First-principles data

Calculations on the reaction O-[C3H9Si]* + Ni(dmap)2 → O-Ni(dmap)* + [C3H9Si]dmap (Ni(dmap)2 = bis(1-dimethylamino-2-propoxo)nickel) at a full inhibitor layer of (dimethylamino)trimethylsilane (bound by SiMe3(NMe2) + H* → SiC3H9* + C2H7N; 2.8 per nm²) on a-SiO₂ with an OH site density of 4.1 sites/nm² (1.45 nm² cell, gas at 10 Pa) with transition-state theory on r2SCAN+rVV10 (remark: not checked against measurements; a higher saddle may lie on the way; crowded by its periodic images; one patch of a glass that a learned potential made; the slab has a lower form; with estimated vibrations) yield an Arrhenius activation energy of the surface reaction starting from the adsorbed state at 250 °C of 2.62 eV, a log10 of the first-order pre-exponential factor for reaction of the adsorbed species in s⁻¹ at 250 °C of 9.8 and a log10 of the forward rate constant from the adsorbed state (s⁻¹) at 250 °C of -15.5.
With transition-state theory on optB88-vdW//r2SCAN+rVV10, we obtain for the reaction Ru(EtCp)(NC4H4) → C11H12NRu* + H* (by C-H scission, on the surface's metal atoms; Ru(EtCp)(NC4H4) = (ethylcyclopentadienyl)(pyrrolyl)ruthenium) at a full inhibitor layer of acetylacetone (enol) (bound by Hacac → C5H7O2* + ½ H2; 3.4 per nm²) on pristine TiN(100) (1.78 nm² cell, gas at 10 Pa) (remark: not checked against measurements; from a constrained structure, not a true saddle; its electronic state is in doubt; with estimated vibrations) an Arrhenius activation energy of the surface reaction starting from the adsorbed state at 250 °C of 4.87 eV and a log10 of the forward rate constant from the adsorbed state (s⁻¹) at 250 °C of -33.8.
With transition-state theory on rev-vdW-DF2//r2SCAN+rVV10, we obtain for the reaction [C3H2N2]H* + Hf(NMe2)4 → [C3H2N2]Hf(NMe2)3* + HNMe2 (Hf(NMe2)4 = tetrakis(dimethylamido)hafnium) at a full inhibitor layer of imidazole (bound by imidazole → C3H3N2* + ½ H2; 6.1 per nm²) on bare W(110) (1.48 nm² cell, gas at 10 Pa) (remark: not checked against measurements; with estimated vibrations) an Arrhenius activation energy of the surface reaction starting from the adsorbed state at 250 °C of 1.32 eV, a log10 of the forward rate constant from the adsorbed state (s⁻¹) at 250 °C of -4.2, a base-10 logarithm of the reverse rate coefficient in s⁻¹ at 250 °C of 12.6 and a log10 of the reactive sticking probability at 250 °C of -18.8.
With transition-state theory on rev-vdW-DF2//r2SCAN+rVV10, we obtain for the reaction O-H* + HfCl4 → O-HfCl3* + HCl at a full inhibitor layer of (dimethylamino)trimethylsilane (bound by SiMe3(NMe2) + H* → SiC3H9* + C2H7N; 3.1 per nm²), less one molecule per cell, on hydroxylated m-HfO₂(1̄11) (2.3 terminal OH/nm², 2.3 bridging OH/nm²) (1.31 nm² cell, gas at 10 Pa) (remark: not checked against measurements; from a constrained structure, not a true saddle; the reference layer relaxed to a lower form; with estimated vibrations) an Arrhenius activation energy of the surface reaction starting from the adsorbed state at 250 °C of 1.32 eV, a log10 of the forward rate constant from the adsorbed state (s⁻¹) at 250 °C of 1.0 and a log10 of the reactive sticking probability at 250 °C of -0.2.
With transition-state theory on r2SCAN+rVV10, we obtain for the reaction Ru(EtCp)2 → C14H17Ru* + H* (by C-H scission; Ru(EtCp)2 = bis(ethylcyclopentadienyl)ruthenium) at a full inhibitor layer of aniline (bound by aniline → C6H6N* + ½ H2; 3.3 per nm²) on clean Ru(101̄0) surface (0.92 nm² cell, gas at 10 Pa) (remark: not checked against measurements; crowded by its periodic images; r2SCAN+rVV10's magnetism here may be an artefact; the inhibitors move aside, over an unknown barrier; with estimated vibrations) an Arrhenius activation energy of the surface reaction starting from the adsorbed state at 250 °C of 2.04 eV, a log10 of the first-order pre-exponential factor for reaction of the adsorbed species in s⁻¹ at 250 °C of 13.6 and a log10 of the forward rate constant from the adsorbed state (s⁻¹) at 250 °C of -6.0.
Calculations on the reaction Ir(MeCp)(chd) → C12H14Ir* + H* (by C-H scission; Ir(MeCp)(chd) = (1,3-cyclohexadiene)(methylcyclopentadienyl)iridium) on clean Cu(111) surface (0.88 nm² cell, gas at 10 Pa) with transition-state theory on r2SCAN+rVV10 (remark: this method missed its lab check on sticking probabilities; with estimated vibrations) yield an Arrhenius activation energy of the surface reaction starting from the adsorbed state at 250 °C of 0.83 eV, a log10 of the first-order pre-exponential factor for reaction of the adsorbed species in s⁻¹ at 250 °C of 12.5, a log10 of the forward rate constant from the adsorbed state (s⁻¹) at 250 °C of 4.4, a base-10 logarithm of the reverse rate coefficient in s⁻¹ at 250 °C of 4.3 and a log10 of the reactive sticking probability at 250 °C of -4.8.
Calculations on the reaction Ru(C6H6)(chd·H)* + H2 → Ru(chd·H)(H2)* + C6H6 (with the co-reactant's H-H bond parted) on amorphous Al₂O₃ with 7.2 OH per nm² after the reaction O-H* + Ru(C₆H₆)(chd) → O-Ru(C₆H₆)(chd·H)* (1.11 nm² cell, gas at 10 Pa) with transition-state theory on r2SCAN+rVV10 (remark: not checked against measurements; a higher saddle may lie on the way; a lower path may exist; one patch of a glass that a learned potential made; the slab has a lower form; with estimated vibrations) yield an Arrhenius activation energy of the surface reaction starting from the adsorbed state at 250 °C of 0.97 eV, a log10 of the first-order pre-exponential factor for reaction of the adsorbed species in s⁻¹ at 250 °C of 12.0, a log10 of the forward rate constant from the adsorbed state (s⁻¹) at 250 °C of 2.8 and a log10 of the reactive sticking probability at 250 °C of -10.1.
With transition-state theory on r2SCAN+rVV10, we obtain for the reaction CoCp(CO)2 → C7H4CoO2* + H* (by C-H scission; CoCp(CO)2 = dicarbonyl(cyclopentadienyl)cobalt) on clean Mo(110) surface (1.12 nm² cell, gas at 10 Pa) (remark: this method missed its lab check on sticking probabilities; a structure isn't fully relaxed; the adsorbed molecule has a nearly broken bond; with estimated vibrations) an Arrhenius activation energy of the surface reaction starting from the adsorbed state at 250 °C of 0.71 eV, a log10 of the first-order pre-exponential factor for reaction of the adsorbed species in s⁻¹ at 250 °C of 13.3 and a log10 of the forward rate constant from the adsorbed state (s⁻¹) at 250 °C of 6.5.
Calculations on the reaction Ru(C5H5)(CO)2* + H2 → RuH(C5H5)(CO)2* + H* (with that H on an atom that held the fragment) on β-Si3N4(0001) with 6.0 OH and 6.0 NH per nm², carrying the product of O-H* + RuCpEt(CO)2 → O-Ru(C5H5)(CO)2* + C2H6 (1.50 nm² cell, gas at 10 Pa) with transition-state theory on optB88-vdW//r2SCAN+rVV10 (remark: not checked against measurements; the slab has a lower form) yield an Arrhenius activation energy of the surface reaction starting from the adsorbed state at 250 °C of 1.44 eV, a log10 of the forward rate constant from the adsorbed state (s⁻¹) at 250 °C of -2.4 and a log10 of the reactive sticking probability at 250 °C of -15.1.